Computed values

- tetragonal Ca3ZrPd4 (space group P4/mmm), (110) facet, 9.6 Å thin film: r²SCAN electron work function 3.15 eV
- CsReCl6, thin (11-20)-oriented layer, approximately 14 Å thick, indexed in the unit cell of the ordered structure: GGA-PBEsol electron work function 5.98 eV